First-principles data

formula & symmetry & system & method & remark & result \\
\hline
S-doped W(110) (one substitutional dopant, site 2.2 Å below the surface) & - & - & RPBE on rescaled rev-vdW-DF2 geometries & the same calculation in rev-vdW-DF2 missed its lab check on pure metals & energy to replace one tungsten atom with sulfur, using gaseous H$_2$S minus H$_2$ as the source and solid tungsten as the sink 2.87 eV; energy of the impurity at this site relative to the same kind of site 4.4 Å deep (negative means more stable here) 0.08 eV \\
WSi$_2$ & I4/mmm & freestanding (001) thin film (t = 1.95 nm), [010] transport at 300 K, 15 atomic layers, two Si-terminated surfaces with an as-cut outer Si–W interlayer distance of 1.29 Å & RPBE on rescaled r2SCAN geometries & not checked against measurements & G$_{ball}$/W (ΔE$_F$ = -0.2 eV) 9.34 G₀/nm; G$_{ball}$/W (ΔE$_F$ = -0.1 eV) 7.52 G₀/nm; G$_{ball}$/W (ΔE$_F$ = +0.1 eV) 7.35 G₀/nm; G$_{ball}$/W (ΔE$_F$ = +0.2 eV) 9.84 G₀/nm \\
gas-phase reaction AlCl2(NHEt) → AlCl2(NH2) + C2H4 & - & - & transition-state theory on ωB97M-V//PBE0-D3(BJ) & not checked against measurements & log10 of the first-order rate coefficient at the high-pressure limit, in s⁻¹, at 200 °C -22.3; log10 of the first-order rate coefficient at the high-pressure limit, in s⁻¹, at 300 °C -16.0; log10 of the first-order rate coefficient at the high-pressure limit, in s⁻¹, at 400 °C -11.6 \\
hydroxylated monoclinic ZrO2(-111), with 4.5 bridging OH per nm² & - & reaction [C4H8O]H* + Ru(EtCp)2 → [C4H8O]Ru(EtCp)* + EtCpH (Ru(EtCp)2 = bis(ethylcyclopentadienyl)ruthenium) at a full inhibitor layer of butanal (bound by butanal + H* → C4H9O*; 3.0 per nm²), 1.33 nm² cell, gas at 10 Pa & transition-state theory on optB88-vdW//r2SCAN+rVV10 & not checked against measurements; the separated products may be too high; with estimated vibrations & Arrhenius-form activation energy for release of the gaseous product from the surface at 250 °C 0.44 eV; log10 of the rate coefficient for desorption of the gaseous product in s⁻¹ at 250 °C 12.1 \\
MoF$_4$ adspecies on the Si termination of tetragonal MoSi$_2$(112) & - & - & rev-vdW-DF2 & some starts fell apart, so it may be short-lived & ΔZPE_ads 0.05 eV; Bader charge on the adsorbate (net) -1.24 e; change in work function due to adsorption of one adsorbate per 1.24 nm² 0.39 eV; highest harmonic vibrational frequency of the adsorbate 644 1/cm \\
gas-phase reaction CH3NHCN → CH3NCN + H & - & - & a collision-limit estimate on r2SCAN-D4//PBE0-D3(BJ) with Lindemann falloff & not checked against measurements & log10(k$_{max}$ / s⁻¹) at 300 °C in 100 Pa N$_2$, with k$_{max}$ an upper bound on the rate constant -15.2 \\
zinc blende Si$_{0.5}$Ge$_{0.5}$ & - & N at an interstitial site, ordered phase of the alloy, lowest-energy point on the hopping path & PBEsol & not checked against measurements & relaxation volume at charge -1, Fermi level at the top of the valence band 5.9 Å3; relaxation volume of the defect with charge -1, electron chemical potential at the CBM 9.0 Å3 \\
K_i in amorphous TiO$_2$ & - & +1 charge state, average over supercells & PBEsol on r2SCAN geometries & not checked against measurements; a learned potential made the glass; a lower path may be missing & diffusion barrier for 10 Å of travel starting at the global-minimum site 2.94 eV \\
the gas-phase dissociation Bi(vinyl)2 → Bi(vinyl) + C2H3 & - & - & PBE0-D3(BJ)//ωB97X-D3(BJ) & not checked against measurements & BDE at 0 K 2.19 eV \\
fluorine-passivated β-Ga$_2$O$_3$(010) with 11.6 fluorine atoms per nm² & - & reaction GaI* + F* + SiI4(g) → GaI2* + SiFI3(g) at a top Ga atom (originally bonded to 3 F and 2 O), cell area 1.37 nm² & RPBE//r2SCAN+rVV10 & not checked against measurements; a state may be metastable; the surface is metastable, as it has a lower form & ΔE of ligand uptake 0.16 eV \\
bare Si(100), with buckled dimers (p(2×2)) versus methylated amorphous SiO2 (a model of SiOCH), with 2.8 Si-CH3 and 1.4 OH per nm² & - & initial uptake of AsH3 with no inhibitor, precursor at 10 Pa & transition-state theory on HSE06-D3(BJ)//r2SCAN+rVV10 (no better than guessing on published processes) & r2SCAN+rVV10 missed its lab check on sticking probabilities; first steps on ideal surfaces, not a film's selectivity; one patch of a glass that a learned potential made; the limits are for a further step that takes 1 s or no time; the slab may have a lower form; this approach missed its lab check on selectivity & lower bound on log10 of the uptake rate on bare silicon relative to SiOCH at 600 °C 14.1; upper limit of the log10 uptake rate ratio, bare Si vs. SiOCH, at 600 °C 16.4 \\
4H-SiC & P6$_3$mc & carbon divacancy (v$_\text{C}$–v$_\text{C}$), 4H polytype, charge -1, spin 1/2, on the quasi-cubic site of C and the quasi-cubic site of C, about C1 symmetry, nucleus: Si with 3 C at 1.88 to 1.89 Å, with the most spin & DD-PBE0 on HSE06 geometries & - & local spin population from Voronoi analysis 0.356 electrons \\
an adlayer of atomic H on Si-terminated MnP-type RhSi(011) (axes b < a < c) & - & 1.58 nm² cell & RPBE//rev-vdW-DF2 & not checked against measurements & E$_{form}$ per adsorbate (mean, 24.0 nm⁻², H$_2$(g) reference) 0.17 eV \\
Mo self-diffusion along the Σ3 (111)[1-10] symmetric tilt grain boundary in bcc Mo & - & - & RPBE & the same calculation in r2SCAN missed its lab check & diffusion activation energy along [1$\bar{1}$0], including any defect formation 1.51 eV; diffusion activation energy along [11$\bar{2}$], including any defect formation 1.51 eV; minimum activation energy over directions, referenced to bulk diffusion -2.44 eV \\
potarite (PdHg) & - & DFT-r2SCAN optimised crystal structure & LAK & - & G/A (ballistic) across (001) 0.729 ×10¹⁵ S/m²; G/A (ballistic) across (100) 0.589 ×10¹⁵ S/m²; G/A (ballistic) across (110) 0.490 ×10¹⁵ S/m²; G/A (ballistic) across (101) 0.588 ×10¹⁵ S/m²; G/A (ballistic) across (111) 0.571 ×10¹⁵ S/m² \\
TiN & Fm-3m & Ar trapped at a vacancy of N, Ar next to 6 Ti and 12 N, including the vacancy's formation, Ar taken from Ar gas, removed N referred to the pure element & RPBE on rescaled r2SCAN geometries & not checked against measurements & solution energy without ZPE correction 10.47 eV; E$_{sol}$ incl. r2SCAN ZPE 10.52 eV \\
amorphous Si$_{44}$O$_{66}$ (SiOₓ, x = 1.5) & - & reaction Si-Si + NH3 → Si-NH2 + H-Si of one molecule with one Si-Si bond, local geometry of one site picked for a low-lying saddle point: 2.42 Å bond from the attacked Si (bound to 2 O, 2 Si) to the leaving Si (bound to 2 O, 2 Si, angles to the bond 102°, 111° and 117°) & transition-state theory on r2SCAN+rVV10 & not checked against measurements; the glass is a bond-switching model; no tunnelling or back reaction & common logarithm of the preexponential factor A in s⁻¹ (T = 25 °C, zero-point contribution included) 14.8; log₁₀ k (k in s⁻¹, from the reactant complex, 400 °C) 4.7; log10 of the number of reactions per bond per second at 400 °C when equilibrated with the gas at 1 bar -2.2; common logarithm of the preexponential factor A in s⁻¹ (T = 400 °C, zero-point contribution included) 13.6; log₁₀ k (k in s⁻¹, from the reactant complex, 900 °C) 8.1; log10 of the number of reactions per bond per second at 900 °C when equilibrated with the gas at 1 bar 0.9 \\
Ti-site-substituted SrTiO$_3$ in the perovskite structure (1 Hf per 4 f.u.) & - & commensurately strained (110) thin film on SrRuO$_3$, film space group P1 & r2SCAN+rVV10 & not checked against measurements; for one orientation of the dopants & fraction of O character at the top of the valence band 0.97; normalised weight w_Ti at the conduction band edge 0.92; normalised weight w_O at the conduction band edge 0.06 \\
amorphous InGaZnO4 (cooled at 270 K/ps) & - & In atom (bonded to 5 O; to 6 O without the defect; 2.39 Å from the defect) at an O vacancy (charge 0; the missing O was bonded to 3 In and 1 Ga; nearest metals In at 1.5 Å, In at 2.1 Å, In at 2.4 Å, Ga at 2.8 Å and In at 3.7 Å) & r2SCAN & not checked against measurements; a learned potential made the glass; with the core hole its sign may differ & initial-state contribution to the In 1s binding energy shift from the average over In atoms in the defect-free film 0.04 eV; ΔE$_B$(In 1s, initial state) with respect to the same site in the defect-free cell 0.36 eV \\
GaP & - & H at an interstitial site, defect charge of -1 & PBEsol & - & 4th to 6th shortest H–P interatomic distance 2.81 angstrom; k$_{stretch}$(H–P) for the 4th–6th nearest P 0.7 eV/Å² \\
the gas-phase dissociation TiMeF → TiMe + F & - & - & CCSD(T)//ωB97X-D3(BJ) & not checked against measurements & BDE at 0 K 6.55 eV \\
gas-phase ion-pair formation e⁻ + ZnEt(nPr) → Zn(nPr)⁺ + C2H5⁻ + e⁻ & - & - & PBE0-D3(BJ)//ωB97X-D3(BJ) & not checked against measurements & thermochemical onset at 0 K 9.90 eV \\
gas-phase reaction SbMe2(OH) → SbMe2 + OH & - & - & a collision-limit estimate on ωB97M-V//PBE0-D3(BJ) & not checked against measurements & log10 k$_∞$ (s⁻¹), upper bound, 200 °C -20.5; log10 k$_∞$ (s⁻¹), upper bound, 300 °C -13.9; log10 k$_∞$ (s⁻¹), upper bound, 400 °C -9.2 \\
β-Si$_3$N$_4$ & - & As-for-Si substitution, total magnetization (μB): 0 for q = +1, 1 for q = 0 & HSE06 & one charge is never the lowest (negative U); such values missed their lab check & ΔE$_{rel}$ at q = +1, initial geometry q = 0 1.60 eV; Huang–Rhys factor on the q = +1 potential energy surface, starting from the q = 0 structure 27; ħω_eff, charge state q = +1, along the +1/0 configuration coordinate 55 meV; ΔE$_{rel}$ at q = 0, initial geometry q = +1 1.39 eV; Huang–Rhys factor on the q = 0 potential energy surface, starting from the q = +1 structure 25; ħω_eff, charge state q = 0, along the +1/0 configuration coordinate 51 meV \\